Simulation summary

CuAuAl2O4 (P-6m2) by r²SCAN → elastic constant (C11) 325 GPa, elastic constant (C12) 94.6 GPa, elastic constant (C13) 97.2 GPa, elastic constant (C33) 547 GPa, elastic constant (C44) 37.7 GPa
intermetallic V2NiRu (P4/mmm, no. 123) by r²SCAN → elastic constant (C11) 255 GPa, elastic constant (C12) 181 GPa, elastic constant (C13) 198 GPa, elastic constant (C33) 328 GPa, elastic constant (C44) 119 GPa, elastic constant (C66) 132 GPa
lanthanum bismuth nickel oxide (La2BiNiO6) (P21/c, no. 14) by r2SCAN+U → elastic constant (C44) 65.0 GPa, elastic constant (C55) 47.4 GPa, elastic constant (C66) 55.2 GPa, elastic constant (C15) 0.2 GPa, elastic constant (C25) 7.3 GPa, elastic constant (C35) -8.4 GPa
intermetallic WGaAl4 (P6322, no. 182) by r²SCAN → elastic constant (C11) 264 GPa, elastic constant (C12) 68.3 GPa, elastic constant (C13) 67.5 GPa, elastic constant (C33) 314 GPa, elastic constant (C44) 113 GPa
calcium bismuth gold selenide (CaBiAuSe3) (P21/m, no. 11) by r2SCAN+rVV10 → elastic constant (C44) 9.9 GPa, elastic constant (C55) 8.4 GPa, elastic constant (C66) 59.2 GPa, elastic constant (C15) -4.0 GPa, elastic constant (C25) -2.7 GPa, elastic constant (C35) -1.1 GPa
MgHfV2O6 (P1) by r2SCAN+U → elastic constant (C24) 5.7 GPa, elastic constant (C25) 4.1 GPa, elastic constant (C26) -5.8 GPa, elastic constant (C34) 3.8 GPa, elastic constant (C35) 2.8 GPa, elastic constant (C36) 0.0 GPa
YPt2B (P6222) by r²SCAN → elastic constant (C11) 258 GPa, elastic constant (C12) 134 GPa, elastic constant (C13) 132 GPa, elastic constant (C33) 231 GPa, elastic constant (C44) 49.1 GPa
Sc3RhGaAl2Ge2 (Amm2) by r²SCAN → elastic constant (C11) 211 GPa, elastic constant (C12) 70.6 GPa, elastic constant (C13) 74.2 GPa, elastic constant (C22) 202 GPa, elastic constant (C23) 56.4 GPa, elastic constant (C33) 200 GPa
scandium iridium indium silicide (Sc2Ir5InSi2) (P4/mbm, no. 127) by r²SCAN → elastic constant (C11) 322 GPa, elastic constant (C12) 136 GPa, elastic constant (C13) 149 GPa, elastic constant (C33) 389 GPa, elastic constant (C44) 108 GPa, elastic constant (C66) 118 GPa
silver nickel manganese sulfide (Ag2NiMn2S6) (C2/m, no. 12) by r²SCAN → elastic constant (C46) 1.9 GPa
magnesium indium selenide (R-3m, no. 166) by r2SCAN+rVV10 → elastic constant (C11) 73.4 GPa, elastic constant (C12) 32.3 GPa, elastic constant (C13) 15.5 GPa, elastic constant (C33) 48.4 GPa, elastic constant (C44) 10.2 GPa, elastic constant (C14) -2.9 GPa
intermetallic Fe2CoNi8 (C2/m, no. 12) by r²SCAN → elastic constant (C46) 5.7 GPa
MgAu2S4O16 (Fdd2, no. 43) by r²SCAN → elastic constant (C44) 12.7 GPa, elastic constant (C55) 30.4 GPa, elastic constant (C66) 22.9 GPa
Sr3Zn4Si2 (C2/m) by r²SCAN → elastic constant (C44) 39.7 GPa, elastic constant (C55) 20.0 GPa, elastic constant (C66) 39.7 GPa, elastic constant (C15) -16.8 GPa, elastic constant (C25) 6.2 GPa, elastic constant (C35) -10.1 GPa
ordered Ba0.5Ca1.5Ni (C2/m, no. 12) by r2SCAN+rVV10 → elastic constant (C44) 13.4 GPa, elastic constant (C55) 11.0 GPa, elastic constant (C66) 11.1 GPa, elastic constant (C15) 6.5 GPa, elastic constant (C25) -1.5 GPa, elastic constant (C35) 2.6 GPa
MnGa3 (Pnma) by r²SCAN → elastic constant (C11) 120 GPa, elastic constant (C12) 32.3 GPa, elastic constant (C13) 46.9 GPa, elastic constant (C22) 162 GPa, elastic constant (C23) 17.1 GPa, elastic constant (C33) 112 GPa